First-principles data

Hg0.6875Zn0.3125Se0.125Te0.875/Zn0.125Cd0.125Mg0.75S0.125Te0.875 on CdTe(001) was studied in HSE06 with spin–orbit coupling, where its barrier height for electrons going from Hg0.6875Zn0.3125Se0.125Te0.875 to Zn0.125Cd0.125Mg0.75S0.125Te0.875 equals 1.42 eV, its barrier height for holes going from Hg0.6875Zn0.3125Se0.125Te0.875 to Zn0.125Cd0.125Mg0.75S0.125Te0.875 equals 0.766 eV, its computed band gap of Hg0.6875Zn0.3125Se0.125Te0.875 equals 0.0683 eV and its computed band gap of Zn0.125Cd0.125Mg0.75S0.125Te0.875 equals 2.26 eV.
Rh (100) on ScS (100) was studied in r2SCAN+rVV10, where its W_sep equals 3.06 J/m2, its shortest nearest-neighbor distance across the interface equals 2.34 angstrom and its contact potential difference equals 2.43 eV.